Computed values

According to DFT-r2SCAN, tellurium trioxide (TeO3) [#167] (at p = 8 GPa) has a relative volume variation of -6.227 %.

According to DFT-r2SCAN, intermetallic Ti3Fe2Zn [#123] (at p = 2.5 GPa) has a relative volume variation of -1.408 %.

At the DFT-r2SCAN level, hafnium tantalum nitride (HfTa2N) [#129] (at p = 4 GPa) shows a relative volume variation of -1.706 %.

According to DFT-PBEsol, magnesium zinc oxide (MgZnO2) [#187] (at p = 1.5 GPa) has a relative volume variation of -1.010 %.

According to HSE06+D3, ZrSnSSe3 [#156] (at p = 1 GPa) has a relative volume variation of -4.231 %.

According to DFT-HSE06, mercury lead sulfide (HgPbS2) [#115] (at p = 0.5 GPa) has a relative volume variation of -1.046 %.

According to DFT-HSE06, InGa3P2As2 [#156] (at p = 2 GPa) has a relative volume variation of -2.526 %.

At the DFT-HSE06 level, scheelite lutetium orthovanadate (at p = 20 GPa) shows a relative volume variation of -9.562 %.